ZrNbTe4 (C2/m), neutral Nb vacancy, 36-atom cell, from the pure elements by OFR2 (remark: doubtful: it includes the strain energy of another functional's geometry) => formation enthalpy 2.6 eV
MnAl (P4/mmm) by HISS => computed band-gap energy 0.0 eV
Ga₃Ir₂Pd(101) surface (P4/mmm), 14.0 Å film by r²SCAN+SOC (remark: doubtful: it includes the strain energy of another functional's geometry) => surface energy σ 1.7 J m-2
CNO₂Y₄ (I4/mmm), neutral Y monovacancy (next to 1 C, 1 N and 4 O), 32-atom cell by MS0 => DOS near EF (about ±0.4 eV) 0.107 states/eV per atom
Ag₆BaP₂ (P4/mmm), K substituting for Ba, 1 in 4 by BLYP => DOS near EF (about ±0.4 eV) 0.309 states/eV per atom
As₂BiCa₄Mg₂Sb (Cm) by DFT-r2SCAN => heat of formation -1.1 eV per atom
Au4Al (P213), (001) surface, 6.9 Å film by MACE-MPA-0 (machine-learned potential) => surface energy σ 0.8 J m-2
P₄SiSnZn₂ (I4̄), Ge substituting for P, 1 in 16 by DFT-PBEsol => substitutional energy 1.3 eV